DFT results

| formula | case | functional | remark | result |
|---|---|---|---|---|
| Mo replacing Al at the coincidence-site interface joining the (110) face of NiAl to the N-terminated (000-1) face of wurtzite AlN | solute coverage 1 atom per 0.93 nm², 8:11 coincidence cell, 12.4° rotation, AlN strained 3.7% and -2.7% | r²SCAN | not checked against measurements; an idealized interface, with no sites tried inside the AlN | segregation energy at the most stable site, relative to a substitutional site in bulk NiAl (negative = favorable segregation) -0.52 eV |
| elementary step Si3H8* → SiH3SiHSiH3* + H* on the Cl-precovered (8.8 per nm²) Si-terminated RhSi(011) surface of MnP type, axes b < a < c | lateral cell area: 1.58 nm² | harmonic transition-state theory on r2SCAN+rVV10//rev-vdW-DF2 | the same calculation in rev-vdW-DF2 missed its lab check on clean surfaces' barriers; the barrier may be far too high, as the path may not begin at the reactant's lowest pose; the layer rearranges into a higher form than its reference, and a lower one may exist; the barrier may be too low, as DFT didn't follow the whole path | log10(kf/s⁻¹) at 200 °C 5.7; log10(kf/s⁻¹) at 300 °C 6.8; log10(kf/s⁻¹) at 400 °C 7.7; log₁₀ of the reaction probability per gas-surface collision at 300 °C, without blocking by the layer -4.9 |
| the aqueous conversion of [ScCl2(OH)(H2O)3] (distorted octahedral, singlet) to [ScCl2(OH)(H2O)4] (pentagonal bipyramidal, singlet) | balanced by liquid water | LC-ωPBE-D3(BJ)/SMD//B3LYP-D4 with no outer waters | not checked against measurements | standard free energy change ΔG° at 25 °C 34.6 kJ/mol |
| bcc W | vacancy-palladium pair (VW–PdW), lowest-energy state along the hop path | RPBE | the same calculation in PBEsol missed its lab check | relaxation volume -6.4 Å^3 |